Calculated properties

reaction Mo(CH2CHCH2)Cp(CO)2* → Mo(CH2CHCH)Cp(CO)2* + H* on Mo(110) precovered with 2.9 CH2CHCH2 per nm², 1.75 nm² of surface per periodic cell; RPBE//rev-vdW-DF2 (remark: the layer rearranges into a higher form than its reference, and a lower one may exist; the search may have missed a lower arrangement of the layer; only an estimate, as no saddle converged); apparent activation barrier, referenced to the gas-phase reactant: 1.32 eV; transition-state destabilisation relative to the clean surface, both energies referenced to the gas (positive = less stable): 2.79 eV
reaction Ru(PhEt)(chd)* → Ru(PhEt)* + chd* on Ru(10-15), PhEt: ethylbenzene, chd: 1,3-cyclohexadiene; r²SCAN+rVV10//rev-vdW-DF2 (remark: the same calculation in rev-vdW-DF2 missed its lab check); apparent activation barrier, referenced to the gas-phase reactant: -5.70 eV